[r²SCAN+rVV10] vanadium on W's site in free-standing monolayer 2H-WS2 (remark: such values missed their lab check): trap level Et − Ev (0/1-) = 0.63 eV, trap depth Ec − Et (0/1-) = 1.35 eV, vacuum-aligned ε(0/-1) = -5.33 eV
[LAK on r²SCAN geometries] underdense amorphous InGaZnO4 of density 5.24 g/cm³, O atom (bonded to 1 In, 1 Ga and 1 Zn; 3.83 Å from the defect) at an O vacancy holding two H (charge +2; as one H on metal and a hydroxyl; the missing O was bonded to 2 In and 2 Zn; nearest metals In at 2.0 Å, In at 2.2 Å, Zn at 2.2 Å, Zn at 2.3 Å and Ga at 3.4 Å) (remark: such values missed their lab check; a learned potential made the glass): NQCC C_Q for ¹⁷O = 5.70 MHz
[r²SCAN-D4//PBE0-D3(BJ)] gas-phase reaction SiF3(dmae) → SiF3 + dmae, dmae: 2-dimethylaminoethoxo (remark: not checked against measurements): bond-breaking enthalpy at 298 K = 491.6 kJ mol⁻¹
[HSE06 on r²SCAN geometries] amorphous oxide of In and Ga in the atomic ratio 3:1, In atom (bonded to 5 O at 2.02 to 2.25 Å), defect-free, melt-quenched sample 3 (remark: such values missed their lab check, which had only other elements; a learned potential made the glass; the sign means little, as η is near 1): QCC C_Q for In-115 = -274 MHz
[r²SCAN+rVV10] SiH3(NiPr2) adsorbed on α-cristobalite SiO2(101) with 4.9 single silanols per nm², coverage 0.61 per nm², intact (remark: this method missed its lab check): energy of adsorption, negative when adsorption is favorable = -0.80 eV
[r²SCAN+rVV10] 2-atom Ru cluster on Ru(0001), with a full layer of H in fcc hollows, best structure found, including reacted configurations (remark: this method missed its lab check; it reacts with the surface, and a lower structure may well be missing): per-atom dissociation energy of the supported cluster into isolated adatoms = 0.76 eV, energy per metal atom referenced to the bulk phase of the metal = 2.02 eV, binding energy per atom relative to free atoms (positive = bound) = 4.65 eV
[PBEsol ΔSCF on HSE06 geometries] SiO2 on the polar planes of GaN, Ga atom (bonded to 4 N at 1.89 to 2.20 Å; 2.0 Å from the defect's centre; 3.2 Å into the GaN from the interface at the N face (000-1) of GaN) at interstitial H (charge +1; 5.2 Å into the GaN from the interface at the N face (000-1) of GaN) in a stack (remark: atoms' shifts narrowly missed their lab check; one small model of the interface): Ga 2p CLS vs. the same atom with the defect absent = 0.94 eV, initial-state Ga 2p binding energy shift relative to the same atom in the defect-free structure = 1.01 eV, final-state term of ΔEB(Ga 2p) relative to the same atom in the defect-free model = -0.07 eV
[HSE06-D3(BJ)//r²SCAN+rVV10] Cu2O(100) with 5.6 bridging OH per nm² (a model of copper's native oxide), full inhibitor layer of acetylacetone (enol) (bound by Hacac + OH* → C5H7O2* + H2O), 1.43 nm² cell, 2.8 molecules per nm² (remark: r2SCAN+rVV10 missed its lab check on layers' densities and losses): mean ΔE_rxn per molecule = -0.39 eV, adsorption reaction energy of the weakest-bound molecule in the layer (negative = exothermic) = -0.51 eV
[LDA] α-In2Se3-structured bilayer In2S3 with cation coordination 6-4-4-6 and site sequence AcBbA BcCaB from bottom to top, stacking read from the bottom up, capitals denote anions, electrostatically doped in a symmetric double-gate geometry, carrier temperature 300 K, ions clamped (remark: not checked against measurements): carrier density in layer 1 from the bottom normalized to the total of 3×10¹³ holes/cm² = 0.51, carrier density in layer 2 from the bottom normalized to the total of 3×10¹³ holes/cm² = 0.49, carrier density in layer 1 from the bottom normalized to the total of 1×10¹³ holes/cm² = 0.52, carrier density in layer 2 from the bottom normalized to the total of 1×10¹³ holes/cm² = 0.48, carrier density in layer 1 from the bottom normalized to the total of 0.3×10¹³ holes/cm² = 0.54, carrier density in layer 2 from the bottom normalized to the total of 0.3×10¹³ holes/cm² = 0.46
[r²SCAN+rVV10] adsorbate-free Rh (111) facet, Si atom (bonded to 4 O) of intact adsorbed Si(OEt)4, adsorption density 1.01 nm⁻²: shortest Si–O bond length = 1.63 Å, d_max(Si–O) = 1.64 Å, vertical position with respect to the top non-H surface atom prior to adsorption = 2.9 Å
[one-shot HSE06 on r²SCAN+rVV10 orbitals and geometries] a free-standing (010) film of 6 cation layers cut from antipolar orthorhombic (Pbca) ZrO2, indexed on a 10.1 × 5.3 × 5.1 Å cell, with 2 × (O replaced by 2 F) on each face per 51 Å² cell (remark: not checked against measurements; the k-mesh can miss a band edge): electron affinity measured from the bulk EC to the mean of the two surface vacuum levels = 3.50 eV
[r²SCAN with semicore states] amorphous Ga-Zn oxide (Ga:Zn = 5:1), O atom (bonded to 3 Ga at 1.84 to 1.96 Å), defect-free, quenched sample 1 (remark: such values missed their lab check; a learned potential made the glass): NQCC C_Q for ¹⁷O = 5.66 MHz